DFT results

| Crystal | Case | Method | Remark | Initial-state ΔBE(Zn 1s) vs. the Zn mean in the defect-free film [eV] | Change in the atom's initial-state Zn 1s binding energy on introducing the defect [eV] |
|---|---|---|---|---|---|
| amorphous In-Ga-Zn oxide (In:Ga:Zn = 1:3:6) | Zn atom (bonded to 4 O; 3.11 Å from the defect) at an O vacancy holding one H (charge -1; as H on metal; the missing O was bonded to 3 In and 1 Zn; nearest metals In at 2.1 Å, Zn at 2.3 Å, In at 2.4 Å, In at 2.4 Å and In at 3.1 Å) | DFT (r2SCAN) | not checked against measurements; a learned potential made the glass; it may ionize in a larger cell; metals trap two of the electrons, and in HSE06 such forms are almost never as stable as charge +1; without the cell's charged background, about 0.2 eV higher per unit of positive charge; with the core hole its sign may differ | 0.16 | 0.01 |
| non-crystalline In-Zn oxide of metal composition In:Zn = 1:5 | Zn atom (bonded to 4 O; 2.54 Å from the defect) at an O vacancy holding two H (charge +2; as one H on metal and a hydroxyl; the missing O was bonded to 4 Zn; nearest metals Zn at 1.7 Å, Zn at 2.0 Å, Zn at 2.2 Å, Zn at 2.6 Å and In at 3.1 Å) | DFT (r2SCAN) | not checked against measurements; a learned potential made the glass; includes a lasting rearrangement of the glass; without the cell's charged background, about 0.2 eV higher per unit of positive charge; with the core hole its sign may differ | 0.01 | 0.10 |
| non-crystalline Ga-Zn oxide of metal composition Ga:Zn = 1:2 | Zn atom (bonded to 3 O and 1 H; to 4 O without the defect; 1.71 Å from the defect) at an O vacancy holding one H (charge +1; as H on metal; the missing O was bonded to 4 Zn; nearest metals Zn at 1.7 Å, Zn at 1.9 Å, Zn at 2.1 Å, Zn at 2.4 Å and Zn at 3.4 Å) | DFT (r2SCAN) | not checked against measurements; a learned potential made the glass; without the cell's charged background, about 0.2 eV higher per unit of positive charge; with the core hole its sign may differ | 0.56 | 0.66 |
| amorphous multicomponent oxide with In, Ga and Zn cations in a mole ratio of 5:1:6 | Zn atom (neighbours O at 1.88, 1.88 and 1.90 Å; nearest metal Zn at 2.63 Å; 2.14 Å from the defect) at an O vacancy (charge +2; the missing O was bonded to 2 In and 2 Zn; nearest metals Zn at 2.1 Å, In at 2.2 Å, In at 2.6 Å, Zn at 2.8 Å and Zn at 3.1 Å) | DFT (r2SCAN) | not checked against measurements; a learned potential made the glass; without the cell's charged background, about 0.2 eV higher per unit of positive charge; with the core hole its sign may differ | 1.12 | 1.18 |
| non-crystalline Ga-Zn oxide of metal composition Ga:Zn = 1:1 | Zn atom (bonded to 4 O; to 5 O without the defect; 2.35 Å from the defect) at an O vacancy (charge 0; the missing O was bonded to 2 Ga and 2 Zn; nearest metals Ga at 1.2 Å, Ga at 1.6 Å, Zn at 2.4 Å, Zn at 2.4 Å and Zn at 3.4 Å) | DFT (r2SCAN) | not checked against measurements; a learned potential made the glass; with the core hole its sign may differ | 0.09 | 0.31 |
| non-crystalline In-Zn oxide of metal composition In:Zn = 2:1 | Zn atom (bonded to 4 O; 2.28 Å from the defect) at an O vacancy with one H 2.7 Å away (charge -1; as H on metal; the missing O was bonded to 3 In and 1 Zn; the metals nearest to the vacant site are In at 1.5 Å, In at 2.1 Å, Zn at 2.2 Å, In at 2.4 Å and In at 3.7 Å) | DFT (r2SCAN) | not checked against measurements; a learned potential made the glass; it may ionize in a larger cell; metals trap two of the electrons, and in HSE06 such forms are almost never as stable as charge +1; without the cell's charged background, about 0.2 eV higher per unit of positive charge; with the core hole its sign may differ | -0.07 | -0.15 |
| amorphous multicomponent oxide with In, Ga and Zn cations in a mole ratio of 4:2:3 | Zn atom (neighbours O at 1.92, 1.99 and 2.00 Å; H at 1.58 Å; nearest metal In at 3.02 Å; 1.58 Å from the defect) at an O vacancy with one H 3.7 Å away (charge -1; as H on metal; the missing O was bonded to 1 In, 1 Ga and 2 Zn; the metals nearest to the vacant site are Zn at 1.6 Å, In at 2.0 Å, In at 2.2 Å, Zn at 2.3 Å and Ga at 3.0 Å) | DFT (r2SCAN) | not checked against measurements; a learned potential made the glass; it may ionize in a larger cell; metals trap two of the electrons, and in HSE06 such forms are almost never as stable as charge +1; without the cell's charged background, about 0.2 eV higher per unit of positive charge; with the core hole its sign may differ | 0.24 | -0.04 |
| amorphous Ga-Zn oxide (Ga:Zn = 2:1) | Zn atom (bonded to 4 O; 3.73 Å from the defect) at interstitial H (charge -1; as H on metal; nearest metals Zn at 1.7 Å, Ga at 1.7 Å, Ga at 2.8 Å, Ga at 3.0 Å and Ga at 3.4 Å) | DFT (r2SCAN) | not checked against measurements; a learned potential made the glass; usually not the lowest form at this charge; without the cell's charged background, about 0.2 eV higher per unit of positive charge; with the core hole its sign may differ | -0.68 | -0.05 |
| non-crystalline In-Zn oxide of metal composition In:Zn = 5:1 | Zn atom (bonded to 4 O; 3.58 Å from the defect) at interstitial H (charge -1; as H on metal; nearest metals In at 1.9 Å, In at 2.0 Å, Zn at 2.7 Å, In at 3.2 Å and In at 3.4 Å) | DFT (r2SCAN) | not checked against measurements; a learned potential made the glass; usually not the lowest form at this charge; without the cell's charged background, about 0.2 eV higher per unit of positive charge; with the core hole its sign may differ | 0.32 | -0.02 |
| amorphous multicomponent oxide with In, Ga and Zn cations in a mole ratio of 3:2:1 | Zn atom (bonded to 6 O; to 5 O without the defect; 2.61 Å from the defect) at interstitial H (charge -1; as a hydroxyl; nearest metals Zn at 2.4 Å, Zn at 2.6 Å, Ga at 2.7 Å, In at 2.7 Å and In at 3.0 Å) | DFT (r2SCAN) | not checked against measurements; a learned potential made the glass; metals trap two of the electrons, and in HSE06 such forms are almost never as stable as charge +1; includes a lasting rearrangement of the glass; without the cell's charged background, about 0.2 eV higher per unit of positive charge; with the core hole its sign may differ | -0.69 | -0.60 |
| amorphous multicomponent oxide with In, Ga and Zn cations in a mole ratio of 1:1:2 | Zn atom (neighbours O at 1.92, 1.97, 2.00 and 2.21 Å; nearest metal Zn at 2.91 Å; 2.33 Å from the defect) at interstitial H (charge +1; as a hydroxyl; nearest metals Zn at 2.3 Å, Zn at 2.4 Å, Ga at 2.8 Å, Zn at 3.1 Å and Ga at 3.2 Å) | DFT (r2SCAN) | not checked against measurements; a learned potential made the glass; without the cell's charged background, about 0.2 eV higher per unit of positive charge; with the core hole its sign may differ | 0.59 | 0.39 |
| amorphous In-Ga-Zn oxide (In:Ga:Zn = 1:3:2) | Zn atom (bonded to 4 O and 1 H; to 4 O without the defect; 2.08 Å from the defect) at an O vacancy with one H 3.6 Å away (charge -1; as H on metal; the missing O was bonded to 1 Ga and 3 Zn; the metals nearest to the vacant site are Zn at 1.2 Å, Ga at 1.6 Å, Zn at 2.4 Å, Ga at 3.0 Å and Ga at 3.5 Å) | DFT (r2SCAN) | not checked against measurements; a learned potential made the glass; metals trap two of the electrons, and in HSE06 such forms are almost never as stable as charge +1; without the cell's charged background, about 0.2 eV higher per unit of positive charge; with the core hole its sign may differ | 0.16 | 0.14 |
| amorphous In-Zn oxide (In:Zn = 1:3) | Zn atom (bonded to 4 O; 2.83 Å from the defect) at an O vacancy (charge +2; the missing O was bonded to 1 In and 2 Zn; nearest metals Zn at 2.2 Å, In at 2.2 Å, Zn at 2.2 Å, Zn at 2.5 Å and Zn at 2.8 Å) | DFT (r2SCAN) | not checked against measurements; a learned potential made the glass; without the cell's charged background, about 0.2 eV higher per unit of positive charge; with the core hole its sign may differ | -0.32 | 0.06 |
| amorphous multicomponent oxide with In, Ga and Zn cations in a mole ratio of 2:1:3 | Zn atom (bonded to 4 O; 3.56 Å from the defect) at an O vacancy holding one H (charge +1; as H on metal; the missing O was bonded to 2 In and 2 Zn; nearest metals Zn at 2.0 Å, In at 2.3 Å, In at 2.3 Å, Zn at 3.0 Å and Zn at 3.1 Å) | DFT (r2SCAN) | not checked against measurements; a learned potential made the glass; without the cell's charged background, about 0.2 eV higher per unit of positive charge; with the core hole its sign may differ | 0.03 | 0.04 |
| amorphous Ga-Zn oxide (Ga:Zn = 1:5) | Zn atom (neighbours O at 1.96, 1.97, 2.00 and 2.07 Å; nearest metal Zn at 2.67 Å; 2.36 Å from the defect) at interstitial H (charge +1; as a hydroxyl; nearest metals Zn at 2.4 Å, Zn at 2.4 Å, Zn at 2.5 Å, Zn at 2.5 Å and Zn at 2.7 Å) | DFT (r2SCAN) | not checked against measurements; a learned potential made the glass; without the cell's charged background, about 0.2 eV higher per unit of positive charge; with the core hole its sign may differ | 0.05 | 0.48 |
| amorphous multicomponent oxide with In, Ga and Zn cations in a mole ratio of 10:1:1 | Zn atom (neighbours O at 2.02, 2.05, 2.07, 2.11 and 2.42 Å; H at 1.85 Å; nearest metal Ga at 2.82 Å; 1.85 Å from the defect) at interstitial H (charge -1; as H on metal; nearest metals Zn at 1.9 Å, Ga at 2.0 Å, In at 2.1 Å, In at 3.1 Å and In at 3.1 Å) | DFT (r2SCAN) | not checked against measurements; a learned potential made the glass; usually not the lowest form at this charge; without the cell's charged background, about 0.2 eV higher per unit of positive charge; with the core hole its sign may differ | 0.45 | 0.32 |
| amorphous multicomponent oxide with In, Ga and Zn cations in a mole ratio of 3:1:1 | Zn atom (bonded to 6 O; 3.62 Å from the defect) at an O vacancy (charge 0; the missing O was bonded to 2 In and 2 Zn; nearest metals Zn at 1.4 Å, Zn at 1.5 Å, In at 2.4 Å, In at 2.6 Å and Zn at 3.6 Å) | DFT (r2SCAN) | not checked against measurements; a learned potential made the glass; with the core hole its sign may differ | -0.18 | -0.06 |
| amorphous InGaZnO₄ | Zn atom (bonded to 4 O; 3.87 Å from the defect) at an O vacancy with one H 2.3 Å away (charge -1; as H on metal; the missing O was bonded to 1 In and 2 Ga; the metals nearest to the vacant site are Ga at 1.5 Å, Zn at 1.6 Å, Zn at 2.3 Å, Ga at 2.5 Å and Ga at 3.0 Å) | DFT (r2SCAN) | not checked against measurements; a learned potential made the glass; metals trap two of the electrons, and in HSE06 such forms are almost never as stable as charge +1; without the cell's charged background, about 0.2 eV higher per unit of positive charge; with the core hole its sign may differ | 0.14 | 0.05 |
| non-crystalline In-Zn oxide of metal composition In:Zn = 1:1 | Zn atom (bonded to 3 O and 1 H; to 4 O without the defect; 1.98 Å from the defect) at an O vacancy holding one H (charge +1; as H on metal; the missing O was bonded to 1 In and 3 Zn; nearest metals In at 1.8 Å, Zn at 2.1 Å, Zn at 2.3 Å, Zn at 3.1 Å and Zn at 3.3 Å) | DFT (r2SCAN) | not checked against measurements; a learned potential made the glass; includes a lasting rearrangement of the glass; without the cell's charged background, about 0.2 eV higher per unit of positive charge; with the core hole its sign may differ | 1.06 | 1.04 |
| amorphous In-Ga-Zn oxide (In:Ga:Zn = 1:4:1) | Zn atom (bonded to 4 O; 2.41 Å from the defect) at interstitial H (charge +1; as a hydroxyl; nearest metals Ga at 2.3 Å, Zn at 2.4 Å, Zn at 2.4 Å, Ga at 2.7 Å and Ga at 3.0 Å) | DFT (r2SCAN) | not checked against measurements; a learned potential made the glass; without the cell's charged background, about 0.2 eV higher per unit of positive charge; with the core hole its sign may differ | 0.03 | 0.05 |
| amorphous In-Ga-Zn oxide (In:Ga:Zn = 2:1:2) | Zn atom (bonded to 4 O; 3.38 Å from the defect) at an O vacancy (charge +2; the missing O was bonded to 2 In and 1 Ga; nearest metals Ga at 2.0 Å, In at 2.4 Å, In at 2.4 Å, Zn at 3.1 Å and Ga at 3.3 Å) | DFT (r2SCAN) | not checked against measurements; a learned potential made the glass; without the cell's charged background, about 0.2 eV higher per unit of positive charge; with the core hole its sign may differ | 0.41 | 0.28 |
| amorphous multicomponent oxide with In, Ga and Zn cations in a mole ratio of 5:1:3 | Zn atom (bonded to 5 O; to 4 O without the defect; 3.78 Å from the defect) at an O vacancy holding two H (charge 0; as two H on metals; the missing O was bonded to 2 In and 2 Zn; nearest metals In at 2.1 Å, Zn at 2.3 Å, In at 2.4 Å, Zn at 2.6 Å and Zn at 3.7 Å) | DFT (r2SCAN) | not checked against measurements; a learned potential made the glass; with the core hole its sign may differ | -0.15 | -0.18 |
| amorphous In-Zn oxide (In:Zn = 1:2) | Zn atom (bonded to 4 O; 2.62 Å from the defect) at interstitial H (charge -1; as H on metal; nearest metals Zn at 1.6 Å, In at 1.9 Å, Zn at 2.1 Å, Zn at 2.6 Å and Zn at 3.2 Å) | DFT (r2SCAN) | not checked against measurements; a learned potential made the glass; usually not the lowest form at this charge; without the cell's charged background, about 0.2 eV higher per unit of positive charge; with the core hole its sign may differ | -0.06 | -0.08 |
| non-crystalline Ga-Zn oxide of metal composition Ga:Zn = 5:1 | Zn atom (bonded to 4 O; 3.72 Å from the defect) at an O vacancy (charge 0; the missing O was bonded to 1 Ga and 2 Zn; nearest metals Ga at 1.5 Å, Zn at 1.6 Å, Zn at 2.5 Å, Ga at 3.2 Å and Ga at 3.5 Å) | DFT (r2SCAN) | not checked against measurements; a learned potential made the glass; with the core hole its sign may differ | -0.30 | 0.19 |